Calculations on La substituting for Ba in Ba2Zn7In (C222) (1 in 6) with r2SCAN+SOC yield a mean density of states in a window of roughly ±0.4 eV centred on E$_{F}$ of 0.553 states/eV per atom.
With r2SCAN meta-GGA, we obtain for HfAuIn (11$\bar{2}$0) (P$\bar{6}$m2, No. 187) (11.7 Å thin film) an electron work function of 4.42 eV.